Within rev-vdW-DF2, PN2Br5 (space group #1) is found to have a hole eff. mass (directional harmonic avg.) of 3.134 m₀.
wakefieldite (VYO4) was studied in HSE03, where its calculated energy band gap equals 4.18 eV. Experimentally, it has an optical gap of 4.0 eV (absorption edge, approximate).
Within DFT (PBEsol), LuInO2F2 (space group Pc) (remark: doubtful) is found to have a hole eff. mass (directional harmonic avg.) of 1.603 m₀.
Zn2MgSSe2 (space group #119) was studied in HSE06 hybrid DFT, where its cell volume per atom equals 23.0 Å3/atom.
Tl2AgIrCl6 (space group P-3m1) was studied in DFT (PBEsol), where its formation energy from the elements equals -0.73 eV atom⁻¹.
Ni2AuGa intermetallic (space group #123) (under biaxial strain of -2.4% in the (001) plane) was studied in HSE06 hybrid DFT, where its cell volume per atom equals 12.7 Å3/atom.
Within PET-OMAD-S (machine-learned potential), Zr2Sn intermetallic (space group #139) is found to have a stiffness matrix element C44 of 67.55 GPa and a polycrystalline Poisson's ratio ν (Hill average) of 0.376.
Within r2SCAN meta-GGA, KIF2 (space group #194) ((10-10) in-plane biaxial strain of +3%, no out-of-plane cell relaxation) is found to have a total energy per atom referenced to zero strain of 5.551 meV per atom and an average in-plane stress (tensile positive) of 1.065 GPa.